LAK gives Ag4B3C (P-6m2) (remark: doubtful: it includes the strain energy of another functional's geometry) an energy of mixing from AgB and AgC in the P63/mmc structure of -27.21 meV/atom.